crystal & symmetry & case & theory & remark & principal ⁶⁹Ga hyperfine value (smallest in size) [MHz] & principal ⁶⁹Ga hyperfine value (middle in size) [MHz] & principal ⁶⁹Ga hyperfine value (largest in size) [MHz] \\
\hline
wurtzite GaN & P63mc & Sn on Ga's site next to a vacancy of Ga, charge -1, spin 1/2, about C1 symmetry, nucleus: Ga with 4 N at 1.95 Å, 3.48 Å from the atom with the most spin & HSE & the isotropic part lacks core polarization & -6.37 & -7.58 & -7.95 \\